When an O atom (bonded to 1 Ga and 3 Zn; 3.72 Å from the defect) at an O vacancy holding two H (charge +2; as one H on metal and a hydroxyl; the missing O was bonded to 1 In and 2 Ga; nearest metals Ga at 1.7 Å, In at 2.2 Å, Ga at 2.5 Å, Zn at 3.0 Å and Ga at 3.5 Å) in low-density a-InGaZnO4 model with ρ = 5.53 g·cm⁻³ is calculated with HSE06 on r2SCAN geometries (remark: such values missed their lab check; a learned potential made the glass), the NQCC C_Q for ¹⁷O is -1.30 MHz.